[vdW-DF-cx] tetragonal gallium niobate (#82), Mg_Ga, 1 in every 4 substituted: total spin magnetic moment of the cell = 1 μ_B, highest spin magnetic moment among all atomic sites = 0.120 μ_B
[PBEsol] hexagonal NScSnTi (#186): near-Fermi-level density of states (DOS, window half-width ≈ 0.2 eV) = 0.482 states/eV per atom, G_Hill = 90.13 GPa, Hill-averaged Young's modulus = 221.6 GPa, elastic stiffness c11 = 252.3 GPa, elastic stiffness c12 = 81.86 GPa, elastic stiffness c13 = 73.32 GPa